DFT results

the aqueous half-reaction [MoOF2(OH)(H2O)2] + H⁺ + e⁻ ⇌ [MoF2(OH)2(H2O)2]; r2SCAN-D4/SMD//B3LYP-D4 with no outer waters (remark: the same calculation in ωB97M-V/SMD missed its lab check; the method's mean absolute error on like measurements is 0.26 V; a structure keeps a stray imaginary mode); standard reduction potential E° versus the standard hydrogen electrode: -0.48 V
aqueous half-reaction [MoO(OH)4]⁻ + H2O + H⁺ + e⁻ ⇌ [Mo(OH)5(H2O)]⁻; LC-ωPBE-D3(BJ)/SMD//B3LYP-D4 with no outer waters (remark: the same calculation in ωB97M-V/SMD missed its lab check; the method's mean absolute error on like measurements is 0.44 V); standard reduction potential E° versus the standard hydrogen electrode: -0.76 V
the aqueous half-reaction [Ce(HO2)2(H2O)5]²⁺ + e⁻ ⇌ [Ce(HO2)2(H2O)5]⁺, ligand, in any protonation state: peroxide; ωB97M-V/SMD//B3LYP-D4 with 12 explicit outer waters (remark: the method's mean absolute error on like measurements is 0.19 V); standard reduction potential E° versus the standard hydrogen electrode: 1.12 V
aqueous half-reaction [Cu(C2H4NO2)(H2O)4]⁺ + e⁻ ⇌ [Cu(C2H4NO2)(H2O)] + 3 H2O, ligand, in any protonation state: glycinate; PBE0-D3(BJ)/SMD//B3LYP-D4 with 12 explicit outer waters (remark: the method's mean absolute error on like measurements is 0.19 V); standard reduction potential E° versus the standard hydrogen electrode: 0.11 V
aqueous half-reaction [Co(C6H5O7)(H2O)3] + e⁻ ⇌ [Co(C6H5O7)(H2O)3]⁻, ligand, in any protonation state: citrate; ωB97M-V/C-PCM//B3LYP-D4 with no outer waters and a literature proton hydration energy (remark: the same calculation in ωB97M-V/SMD missed its lab check); standard reduction potential E° versus the standard hydrogen electrode: 1.39 V
the aqueous half-reaction [MoOF5(OH)]²⁻ + e⁻ ⇌ [MoOF5(OH)]³⁻; LC-ωPBE-D3(BJ)/SMD//B3LYP-D4 with no outer waters and a literature proton hydration energy (remark: the same calculation in ωB97M-V/SMD missed its lab check; the method's mean absolute error on like measurements is 0.44 V); standard reduction potential E° versus the standard hydrogen electrode: -0.93 V
aqueous ([Pt(OH)5(H2O)]⁻ + 2 H⁺)/([Pt(OH)3(H2O)]⁻ + 2 H2O) half-cell (n = 2); ωB97M-V/SMD//B3LYP-D4 with 12 explicit outer waters (remark: the method's mean absolute error on like measurements is 0.19 V); standard reduction potential E° versus the standard hydrogen electrode: 0.84 V
the aqueous half-reaction [CrCl(H2O)5]²⁺ + e⁻ ⇌ [CrCl(H2O)4]⁺ + H2O; LC-ωPBE-D3(BJ)/SMD//B3LYP-D4 with no outer waters and a literature proton hydration energy (remark: the same calculation in ωB97M-V/SMD missed its lab check; the method's mean absolute error on like measurements is 0.44 V); standard reduction potential E° versus the standard hydrogen electrode: 0.34 V